Calculated properties

PBEsol gives PRuTa in Pnma, No. 62 an energy of formation of -0.86 eV per atom. LDA gives Cd2CuInS4 in Cm, No. 8 an energy of formation of -0.60 eV per atom.